DFT results

SnAuMg4 [R-3m], substitutional Ga impurity at the Mg site (GaMg) (10-fold site), sublattice concentration 1/16
functional: LDA
remark: doubtful: it includes the strain energy of another functional's geometry
substitution energy E_sub: 0.1 eV

Mg3V2O8 [Cmce], Hf substituting for V, 1 in 4
functional: r2SCAN
remark: doubtful
substitution energy E_sub: 0.5 eV

CuYS2 [P2_12_12_1], substitutional P impurity at the S site (PS) (site 1 of 2), sublattice concentration 1/16
functional: HSE06
remark: doubtful: it includes the strain energy of another functional's geometry
substitution energy E_sub: 2.8 eV

AuCuSn2 [P3m1], Sb substituting for Sn (site 1 of 8), 1 in 24
functional: LDA
remark: doubtful: it includes the strain energy of another functional's geometry
substitution energy E_sub: 0.3 eV

WP2 [C2/m], substitutional vanadium impurity at the W site, sublattice concentration 1/12
functional: BEEF-vdW
remark: doubtful: it includes the strain energy of another functional's geometry
substitution energy E_sub: -0.8 eV

Al2Ag3Au8 [Cmmm], substitutional Si impurity at the Al site (SiAl), sublattice concentration 1/4
functional: HSE06
substitution energy E_sub: 1.2 eV

NbLaNaKO5 [P4/nmm], substitutional Sn impurity at the Nb site (SnNb), sublattice concentration 1/4
functional: PBEsol
substitution energy E_sub: 6.8 eV

Al2BP2As [I-4m2], substitutional Sb impurity at the P site (SbP), sublattice concentration 1/18
functional: HSE06
remark: doubtful: it includes the strain energy of another functional's geometry
substitution energy E_sub: 1.2 eV

PtTiS4 [P-3m1], substitutional Fe impurity at the Ti site (FeTi), sublattice concentration 1/4
functional: PET-OMat-S (machine-learned potential)
remark: doubtful: it includes the strain energy of another functional's geometry
substitution energy E_sub: 3.5 eV

Y8AsP3Te4 [R-3m], substitutional La impurity at the Y site (LaY) (next to 1 As, 2 P and 3 Te), sublattice concentration 1/16
functional: PBEsol
substitution energy E_sub: 0.0 eV

IrTaSi [Pnma], substitutional W impurity at the Ta site (WTa), sublattice concentration 1/8
functional: PBEsol
substitution energy E_sub: 1.4 eV

ZnAuPd2 [P4/mmm], substitutional Hg impurity at the Au site (HgAu), sublattice concentration 1/8
functional: r2SCAN
substitution energy E_sub: -0.3 eV

TaLaBa2O6 [R-3], substitutional Ir impurity at the Ta site (IrTa), sublattice concentration 1/4
functional: AM05
remark: doubtful: it includes the strain energy of another functional's geometry
substitution energy E_sub: 8.1 eV

SnPd2SrAs [Cmme], substitutional Si impurity at the As site (SiAs), sublattice concentration 1/6
functional: r2SCAN+rVV10
substitution energy E_sub: 0.3 eV

majindeite (Mo3Mg2O8), substitutional Na impurity at the Mg site (NaMg) (6-fold site), sublattice concentration 1/4
functional: optB88-vdW
remark: doubtful: it includes the strain energy of another functional's geometry
substitution energy E_sub: 2.3 eV

GaIn6N7 [R-3], substitutional Hg impurity at the In site (HgIn), sublattice concentration 1/12
functional: optB88-vdW
remark: doubtful: it includes the strain energy of another functional's geometry
substitution energy E_sub: 2.8 eV

Ir4Ca3Si4 [I-42m], substitutional Cu impurity at the Ir site (CuIr), sublattice concentration 1/12
functional: optB88-vdW
remark: doubtful: it includes the strain energy of another functional's geometry
substitution energy E_sub: 1.3 eV

Ti2TaSn [P42/mmc], Mn substituting for Ti, 1 in 16
functional: PET-OMat-S (machine-learned potential)
substitution energy E_sub: 0.5 eV

Sn4ZrS6Se4 [P3m1], substitutional Te impurity at the S site (TeS) (site 4 of 6), sublattice concentration 1/18
functional: r2SCAN+D3(BJ)
substitution energy E_sub: 0.8 eV

Ti4O5 [I4/m], substitutional Sb impurity at the Ti site (SbTi), sublattice concentration 1/16
functional: r2SCAN+SOC
remark: doubtful: it includes the strain energy of another functional's geometry
substitution energy E_sub: 6.1 eV

monoclinic Ga2S3, substitutional Al impurity at the Ga site (AlGa) (site 1 of 2), sublattice concentration 1/16
functional: BEEF-vdW
remark: doubtful: it includes the strain energy of another functional's geometry
substitution energy E_sub: -1.0 eV

CuHf4P [P4/mcc], substitutional Zn impurity at the Cu site (ZnCu), sublattice concentration 1/4
functional: SOGGA
remark: doubtful: it includes the strain energy of another functional's geometry
substitution energy E_sub: -0.1 eV

Ge5Si7 [P2], substitutional Al impurity at the Ge site (AlGe) (site 1 of 3), sublattice concentration 1/10
functional: PET-OMat-S (machine-learned potential)
substitution energy E_sub: 0.4 eV

Nb3Ta5C2N2 [P3m1], substitutional vanadium impurity at the Nb site (site 1 of 3), sublattice concentration 1/12
functional: r2SCAN-L
remark: doubtful: it includes the strain energy of another functional's geometry
substitution energy E_sub: 0.3 eV

Co3PdSiGe3 [Cm], substitutional In impurity at the Pd site (InPd), sublattice concentration 1/4
functional: r2SCAN
substitution energy E_sub: 1.7 eV

HfTi3C2N2 [P4mm], V substituting for Ti (site 1 of 3), 1 in 12
functional: HSE06
remark: doubtful: it includes the strain energy of another functional's geometry
substitution energy E_sub: 1.0 eV

A15 RhCr3, substitutional Ca impurity at the Cr site (CaCr), sublattice concentration 1/24
functional: MACE-MPA-0 (machine-learned potential)
remark: doubtful: the cells may differ in a second way, such as a distortion that only some of them made, so their differences needn't come from the stated change
substitution energy E_sub: 2.3 eV

HgPdLa [P31m], substitutional Co impurity at the Pd site (CoPd) (next to 6 Hg and 3 La), sublattice concentration 1/9
functional: PET-OMat-S (machine-learned potential)
substitution energy E_sub: 1.8 eV

AlMoTi2C2 [P6_3mc], substitutional Ga impurity at the Al site (GaAl), sublattice concentration 1/8
functional: r2SCAN
substitution energy E_sub: 0.0 eV

zircon-type VScO4, substitutional Zn impurity at the vanadium site (Zn_V), sublattice concentration 1/6
functional: r2SCAN
substitution energy E_sub: 10.7 eV

ordered Zr0.75Ti0.25N [P-1], substitutional C impurity at the N site (CN) (next to 1 Ti and 5 Zr), sublattice concentration 1/16
functional: PBEsol
substitution energy E_sub: 1.8 eV

D019 InNi3, substitutional Rh impurity at the In site (RhIn), sublattice concentration 1/6
functional: HSE06
remark: doubtful: it includes the strain energy of another functional's geometry
substitution energy E_sub: 0.4 eV